Simulation summary

the TiRu (111) [Pm-3m]/AlGa<sub>3</sub>N<sub>4</sub> (010) [Cm] [wurtzite (11-20)] interface was studied in r²SCAN+rVV10, where its shortest distance across equals 1.90 Å and its interface dipole equals -0.88 eV.

P63/mmc Ti2AlC(0001) on Fm-3m SnTe(111) was studied in r²SCAN+rVV10, where its shortest distance across equals 2.68 Å and its interface dipole equals 1.02 eV.